Computed values

| Formula | Symmetry | Case | Theory | Remark | Result |
|---|---|---|---|---|---|
| reaction cyclo[CCHCHCHCHCH]* → cyclo[CCCHCHCHCH]* + H* on Mo/Si-terminated tetragonal MoSi2(110) | - | - | RPBE//rev-vdW-DF2 | not checked against measurements | reaction energy with each species adsorbed separately -0.47 eV |
| a bilayer of PtSSe (S-Pt-Se from the bottom) on H-MoTe2 midway between AbA BcA and AbA CaB stacking | - | sites lettered from the bottom, anions in capitals, strained to a common lattice | optB86b-vdW | not checked against measurements; sensitive to the choice of valence shells | E_rel (reference: AbA BcA stacking) 39.55 meV per unit cell; interlayer spacing d (between the facing atomic planes) 3.184 angstrom |
| (001) face of bare monoclinic HfO2 | - | ordered monolayer of the amine C12H27N (R-NH2 → RNH2*, R = dodecyl) | optB88-vdW on rev-vdW-DF2 geometries | this kind of calculation missed its lab check; at one density or more, includes a rearrangement of the surface | surface coverage giving the lowest energy per molecule, out of 2.53 and 3.79 2.53 molecules/nm² |
| amorphous ternary oxide containing indium and zinc in a mole ratio of 1 to 1 | - | 90 O atoms, defect-free, quenched sample 4 | r²SCAN | not checked against measurements; a learned potential made the glass | average initial-state O 1s binding energy shift of the 5 atoms bonded to 1 In and 2 Zn, relative to the average over all O atoms -0.37 eV; average initial-state O 1s binding energy shift of the 16 atoms bonded to 1 In and 3 Zn, relative to the average over all O atoms 0.13 eV |
| Ir(111), with a quarter layer of O in fcc hollows (2×2), after adsorbing 15.7 Cl per nm² | - | 1.02 nm² cell | RPBE//r2SCAN+rVV10 | a rebuilt layer, which a real surface needn't reach; r2SCAN+rVV10 missed its lab check on level shifts | φ 6.78 eV; work function change relative to the unmodified surface 1.35 eV |
| scission of AlH3* into AlH2* and H* on γ-TiAl(110) terminated by Al | - | - | r2SCAN+rVV10//rev-vdW-DF2 | the same calculation in rev-vdW-DF2 missed its lab check; the slab's lower magnetic state isn't used | forward activation barrier from the adsorbed reactant 0.01 eV; transition-state energy relative to the gas-phase reactant -2.28 eV |
| gaseous WO2F | - | name: fluorodioxotungsten | binary-encounter-Bethe (BEB) theory on Hartree-Fock orbitals with an ωB97M-V threshold | not checked against measurements; Hartree-Fock's electronic state may differ from DFT's | total electron-impact ionization cross section at 100 eV 7.17 Å²; total electron-impact ionization cross section at 200 eV 6.36 Å²; total electron-impact ionization cross section at 500 eV 4.08 Å²; total electron-impact ionization cross section at 1000 eV 2.57 Å² |
| loss of F⁻ from TeF2 on gas-phase electron attachment to leave neutral TeF | - | - | CCSD(T)//ωB97X-D3(BJ) | not checked against measurements | 0 K thermochemical threshold energy 0.36 eV |
| cubic Y2O3 | Ia-3 | Al on Y's site next to interstitial H, charge +1, C1 symmetry, atom: the defect's H, with 1 O and 2 Y as neighbours | r²SCAN | the structure may be metastable in r2SCAN | maximum eigenvalue of the atom's 3×3 on-site Hessian block (all other atoms frozen) 37.6 eV/Å²; second-largest eigenvalue of the single-atom Hessian (all other atoms frozen) 3.66 eV/Å²; on-site force constant along the softest direction (all other atoms fixed) 2.30 eV/Å²; harmonic ZPE(H) − ZPE(D) 88 meV |
| Si(100)-(2×1), with one Cl on each dimer atom | - | etch step (*Si)2SiCl2 → the surface without it + SiCl2(g) (SiCl2 leaving; once the site has reacted with 1 Cl2), 1.18 nm² cell | transition-state theory on HSE06-D3(BJ)//r2SCAN+rVV10 | r2SCAN+rVV10 missed its lab check on barriers; includes the strain of a crowded layer; the products lie above the transition state | log10 of the rate coefficient for barrier crossing in s⁻¹ at 25 °C -10.4; log10 of the rate coefficient for barrier crossing in s⁻¹ at 250 °C 0.2; log10 of the rate coefficient for barrier crossing in s⁻¹ at 600 °C 5.8 |
| normal In-O bond near the interface of a-HfO2 on a-In3GaZn2O8 | - | 2.3 Å into the amorphous In3GaZn2O8 from interface 1, total charge 0, reaction: among the atoms of In-O + HF, a step that breaks O-H and forms O-H | HISS | one path at one site in one model; a more direct path may be much lower; not checked against measurements | activation barrier in the forward direction 1.60 eV; activation energy of the reverse reaction 1.13 eV |
| atomic Al overlayer on Al3Ta(110), Al-terminated surface | - | 1.4 nm² cell | rev-vdW-DF2 | not checked against measurements | average formation energy per adsorbed species at 0.7 per square nanometre, referred to solid aluminum 0.25 eV; average formation energy per adsorbed species at 17.2 per square nanometre, referred to solid aluminum -0.03 eV |